monoclinic LuO8Ta2Y (C2, monoclinic), neutral Lu self-interstitial (Lu_i), 24-atom simulation cell, with respect to the elemental phases by GGA-PBEsol -> energy of formation 3.1 eV
rutile germania by HSE06@PBE -> calculated electronic band gap 3.5 eV; vs experimental value: optical gap = 5.35 eV (rutile, direct-allowed transition)
Mg2SnSiN4 (I-4), (100) surface, 4.7 Å film by PW91 (remark: doubtful: it includes the strain energy of another functional's geometry) -> surface energy per unit area 1.6 J/m²
trigonal Ga5InN6 (P3m1, trigonal) by HSE -> calculated largest gap near E_F 2.016 eV, calculated E_LUMO − E_HOMO 2.016 eV
HgZnO2 (R3m) by PBE+D3 -> calculated E_LUMO − E_HOMO 0.000 eV
hexagonal As3GaTi2 (11-20) surface (P-6m2, hexagonal), 5.4 Å thick film by GGA-PBE -> DOS within ~0.2 eV of E_F 0.497 states/eV per atom
zinc-blende GeSn (110) surface, 10.8 Å layer with hydrogen surface passivation by DFT-LDA -> valence band maximum below the vacuum level 4.6 eV
Sn3N4 (P31c), Ga substituting for Sn (site 1 of 2), 1 in 12 by DFT-LDA (remark: doubtful) -> total spin moment m_s of the cell 0.000 Bohr magnetons, maximum local spin moment 0.000 Bohr magnetons